Calculated properties

amorphous Ga-Zn mixed oxide with a molar Ga-to-Zn ratio of 1:2, O atom (of a hydroxyl; neighbours Ga at 1.90 Å (which has 4 O), Ga at 2.24 Å (5 O), Zn at 2.28 Å (4 O); H at 0.979 Å; 0.98 Å from the defect) at interstitial H (charge +1; as a hydroxyl; nearest metals Ga at 2.4 Å, Zn at 2.5 Å, Zn at 2.5 Å, Zn at 2.7 Å and Zn at 2.7 Å) | r2SCAN with a full core hole (remark: such values missed their lab check; a learned potential made the glass; includes a lasting rearrangement of the glass) | shift in the O K-edge absorption threshold with respect to the same atom without the defect: 1.66 eV | defect-induced shift of the same atom's O K-edge absorption centroid: 0.91 eV
hydroxylated monoclinic HfO2(-111) with terminal and bridging OH densities of 2.3 and 2.3 nm⁻² respectively, band of the symmetric C-H stretch of CH3 bonded to C (one mode per cell) at the reacting site after the step O-H* + Ru(EtCp)(dmpd) → O-Ru(EtCp)* + Hdmpd (dmpd = 2,4-dimethylpentadienyl), simulation cell of 1.3 nm² | rev-vdW-DF2 (remark: the product may have lower forms) | mean bond distance of the stretching bonds: 1.103 Å
wurtzite AlN (space group P63mc), Re on Al's site, net spin 1 μB at charge +3 and 2 μB at charge +2 | r²SCAN (remark: such values missed their lab check) | FWHM at 0 K of the luminescence from electron capture by a centre of charge +3: 0.55 eV
Si3Ge (P-4m2) with Tl on 1.04% of the Si sites (3.8×10²⁰ cm⁻³), ordered alloy, periodic array of neutral dopants, site beside 2 Si and 2 Ge, at the undoped r2SCAN lattice, site symmetry mm2, no spin-orbit coupling | TASK on r2SCAN geometries (remark: not checked against measurements; another form is close in energy, and other methods may prefer it) | energy of the conduction valley at 0.33 along Γ→Z above the CBM, undoped host: 0.254 eV | change on doping of the conduction-band valley energy at 0.33 from Γ to Z relative to EC: 0.000 eV
one N atom on free-standing monolayer 1H-MoS2 with O in place of one S of the upper face, in its deepest site | r2SCAN+rVV10 (remark: bonds of the sheet break open) | out-of-plane height above the sheet mid-plane: 1.51 Å | QTAIM charge of N: -1.28 e | local moment of N in the PAW sphere: 0.12 μ_B | minimum N(guest)–S(sheet) distance: 1.59 Å | minimum N(guest)–Mo(sheet) distance: 2.08 Å | largest shift in position of a sheet atom: 0.86 Å
LiNbO3-type LiTaO3, substitutional Au impurity at the Ta site | HSE06 (remark: a charge may not be stable) | no-phonon line energy for electron trapping by the defect in charge state -1: 2.76 eV | reorganisation energy λ for electron capture by a centre of charge -1: 1.24 eV | mean phonon energy Eph for capture of an electron by the -1 charge state: 79 meV | lower limit on the Huang–Rhys factor for electron capture by a center of charge -1: 15.8 | configuration-coordinate crossing-point barrier for electron capture by the -1 charge state: 0.47 eV | Eem (radiative e⁻ capture, initial charge -1): 1.52 eV
polar orthorhombic (Pca21) HfO2 with Mg on 6.25% of the cation sites and W on 6.25% of the cation sites, stress-free, one quasi-random Hf28Mg2W2O64 cell, single domain, axis 1 the long one and 3 along the polarization as counted from fluorite | GGA-PBEsol (remark: not checked against measurements) | piezoelectric coefficient e33: -1.40 C/m2 | piezoelectric coefficient e31: -2.00 C/m2 | piezoelectric coefficient e32: -1.42 C/m2 | piezoelectric coefficient e15: -0.30 C/m2 | piezoelectric coefficient e24: 0.68 C/m2
amorphous Ga-Zn mixed oxide with a molar Ga-to-Zn ratio of 1:5, Ga atom (bonded to 4 O; 2.54 Å from the defect) at an O vacancy with one H 2.4 Å away (charge -1; as H on metal; the missing O was bonded to 4 Zn; the metals nearest to the vacant site are Zn at 1.6 Å, Zn at 1.6 Å, Zn at 1.8 Å, Zn at 2.3 Å and Zn at 3.2 Å) | HSE06 on r2SCAN geometries (remark: such values missed their lab check; a learned potential made the glass; the structure isn't a minimum in HSE06; it may ionize in a larger cell; metals trap two of the electrons, and in HSE06 such forms are almost never as stable as charge +1) | ⁷¹Ga quadrupole coupling C_Q (eQV_zz/h): -15.1 MHz
initially bare amorphous InGaZnO4, then with 3.4 HF per nm² added, recoil ejection of InF from the surface, whole InF group kicked along the outward surface normal, 4 In–O bonds to the surface, group's In atom 1.92 Å below the topmost atom, 1.16 nm² cell, 0 K | PBEsol on r2SCAN geometries (remark: not checked against measurements; a learned potential made the glass) | energy to remove a neutral InF fragment to infinity without any relaxation: 7.62 eV
fragmentation of adsorbed HCN into adsorbed CH and one nitrogen adatom on the Si-terminated (112) face of tetragonal WSi2 with silicon predeposited at an areal density of 14.5 atoms/nm², A = 1.24 nm² | r2SCAN+rVV10//rev-vdW-DF2 (remark: not checked against measurements; an adsorbed state may be short-lived; the search may have missed a lower arrangement of the layer) | reaction energy for separately adsorbed reactants and products: -2.25 eV
HfSiO4 (space group I41/amd), F on O's site next to a vacancy of Hf, charge -1, C1 symmetry, local vibrational mode: the highest of 3 found about its light atoms, mainly a stretch of Si-F, in a phonon gap | HSE06 at r2SCAN's lattice (remark: its lab check passed, but had no case like this) | harmonic frequency ω: 843 cm^-1
the reaction H2O* + O* → 2 OH* on Ru/Si-terminated CsCl-type RuSi(110) precovered with 14.4 Si per nm², 0.97 nm² cell | rev-vdW-DF2 (remark: not checked against measurements; the surface itself rearranges; an adsorbed state may be short-lived) | reaction energy for separately adsorbed reactants and products: -0.29 eV